hexafluorobutadiene adsorbed on hydroxylated monoclinic HfO2(-111), with 2.3 terminal OH, 2.3 bridging OH and 2.3 H2O per nm², coverage 0.76 per nm², intact by r2SCAN+rVV10 (remark: at best metastable, as a reacted form is lower in r2SCAN+rVV10) -> min. d(F–Hf), adsorbate F to surface Hf 2.61 Å, largest adsorption-induced change in C-F bond length 0.029 Å